## rhombohedral MoPd$_3$ (#166)
r2SCAN+rVV10 results
density of states within about 0.2 eV of the Fermi energy: 0.951 states/eV per atom
average Fermi velocity: 4.186 10⁵ m/s

## trigonal W$_2$V$_2$SSe$_7$ (#156)
TASK results
density of states within about 0.4 eV of the Fermi energy: 0.138 states/eV per atom
spin polarization near the Fermi level: 47.23 %
maximum local spin moment: 1.344 μ_B

## tetragonal Ba$_2$Ca$_2$P$_2$O (#139)
DFT-LDA results
computed minimum direct band gap: 0.389 eV

## monoclinic Bi$_3$SbIn$_4$O$_{12}$ (#6)
r2SCAN+D4 results
remark: doubtful
harmonic average of the effective mass of holes over crystal directions: 3.004 m0

## Mg2Cd2SSe2Te (Amm2)
WC results
computed minimum direct band gap: 0.964 eV

## monoclinic Rb$_2$ZrCl$_2$I$_4$ (#12), +0.5% (001) biaxial strain
PET-OMAD-S (machine-learned potential) results
cell volume per atom: 37.0 Å³/atom

## MgCdZn2Te2Se2 (C2)
GGA-PBEsol results
remark: doubtful: the cell isn't fully relaxed
m$_e$*: 0.09 m0

## hexagonal Li$_6$AsBi (#187)
r²SCAN results
cell volume per atom: 18.3 Å³/atom

## Cs2SeN2 (R-3m)
HSE results
lowest q = 0 optical phonon frequency ν$_{opt}$ (minus sign if imaginary): 55.96 cm^-1

## cubic BaPbGe$_2$O$_6$ (#225)
MACE-MPA-0 (machine-learned potential) results
formation energy per atom: -1.83 eV per atom

## monoclinic Ta$_5$Cu (#10)
r²SCAN results
cell parameter a: 4.477 Å
b: 4.477 Å
unit cell dimension c: 5.585 Å
density: 15.67 g cm⁻³
mean nearest-neighbor separation: 2.780 Å
mean Cu–neighbor distance (8 nearest neighbors): 2.784 Å

## trigonal Au$_2$SnSTe$_2$ (#156)
HISS results
computed energy band gap: 0.00 eV

## L12 Pt$_3$Al, +1.6% (110) biaxial strain
MEAM (force field) results
cell volume per atom: 14.7 Å³/atom

## monoclinic Sr$_4$HfPbO$_8$ (#10), +2.25% shear deformation between [001] and [010]
r²SCAN results
remark: without LO-TO splitting
highest optical phonon frequency at Γ: 630 cm^-1

## MgHgGe2As4 (I-4), +2.4% uniaxial strain along [001], other dimensions held
r²SCAN results
computed energy band gap: 0.22 eV

## tetragonal Mg$_6$CdZnS$_8$ (#123)
GGA-PBEsol results
formation energy per atom: -1.25 eV per atom